First-principles data

- LaAgF4 (P4/mmm): G0W0@r2SCAN (with r2SCAN's spin-orbit coupling added) calculated min. direct gap (G0W0, incl. SOC) 6.16 eV, calculated minimum direct gap minus fundamental gap from G0W0 with spin-orbit coupling 0.00 eV
- cubic ScN: G0W0@r2SCAN calculated min. direct gap (G0W0, incl. SOC) 2.11 eV, calculated minimum direct gap minus fundamental gap from G0W0 with spin-orbit coupling 1.02 eV
- Ca5Sn2As6 (Pbam): G0W0@r2SCAN (with r2SCAN's spin-orbit coupling added) calculated min. direct gap (G0W0, incl. SOC) 1.04 eV, calculated minimum direct gap minus fundamental gap from G0W0 with spin-orbit coupling 0.04 eV
- trigonal Ba₃Ti₃O₆(BO₃)₂ (No. 157): G0W0@r2SCAN (with r2SCAN's spin-orbit coupling added) calculated min. direct gap (G0W0, incl. SOC) 5.18 eV, calculated minimum direct gap minus fundamental gap from G0W0 with spin-orbit coupling 0.52 eV